First-principles data

1. B$_2$H$_6$ on an a-SiO$_2$ surface with an OH density of 4.1 nm⁻², coverage 0.69 × 10¹⁴ cm⁻², molecular state: r²SCAN+rVV10 (remark: one small patch, and a learned potential made the glass; the surface is metastable, as it has a lower form) shortest nonbonded B···H distance between adsorbate B and surface H 2.41 Å, largest change in d(B–H) from the free to the adsorbed molecule 0.017 Å